HSE06 gives tetragonal NbSi4C5 [I-4] a bulk elastic modulus of 217 GPa.

PBEsol predicts that CsCl-type RbI has a bulk elastic modulus of 14 GPa. As measured, it has a bulk modulus of 10.1 GPa (CsCl structure, high-pressure phase, equation-of-state fit extrapolated to zero pressure, high-pressure X-ray diffraction).